the gas-phase protolysis Ir(EtCp)(cod) + N2H4 → Ir(NH2NH)(cod) + EtCpH, EtCpH: 1-ethylcyclopentadiene, cod: 1,5-cyclooctadiene by ωB97M-V//ωB97X-D3(BJ) (remark: this method missed its lab check on activation energies; the saddle lies below the separated products) => enthalpy of the singlet transition state relative to the separated reactants at 298 K 136.6 kJ/mol
the gas-phase reaction Co(MeCp)2 + H2 → Co(MeCp)H + MeCpH by r²SCAN-D4//PBE0-D3(BJ) (remark: not checked against measurements; the saddle lies below the separated products; a ground state's spin is unsure; the products need a change of spin; oxidative addition wasn't searched) => single-step enthalpy barrier at 298 K from separated reactants 129.4 kJ/mol
the gas-phase dissociation LaCl3(NHMe2) → LaCl3 + HNMe2 by ωB97M-V//ωB97X-D3(BJ) (remark: not checked against measurements) => bond strength (BDE, 0 K) 1.43 eV
amorphous HfO2 film surface with an areal OH density of 6.7/nm², reaction O-H* + HfCp2Cl2 → O-Hf(C5H5)2Cl* + HCl (HfCp2Cl2 = dichlorobis(cyclopentadienyl)hafnium) at a full inhibitor layer of (dimethylamino)trimethylsilane (bound by SiMe3(NMe2) + H* → SiC3H9* + C2H7N; 2.5 per nm²), 1.19 nm² supercell, gas pressure 10 Pa by transition-state theory on rev-vdW-DF2//r²SCAN+rVV10 (remark: not checked against measurements; one patch of a glass that a learned potential made; with estimated vibrations) => Arrhenius activation energy at 250 °C, relative to the adsorbed state 1.86 eV, log10 of the rate constant from the adsorbed state in s⁻¹ at 250 °C -4.5, log10 γ (γ = reaction probability per collision) at 250 °C -19.5